Calculated properties

crystal; symmetry; theory; remark; result
LiMnWCl6 (lithium manganese tungsten chloride); C2; r2SCAN+U; -; volume per atom 23.5 Å3/atom
K35F39 (potassium fluoride); P2/m; r2SCAN+rVV10; without LO-TO splitting; highest phonon wavenumber at q = 0 (without LO–TO splitting) 576 cm-1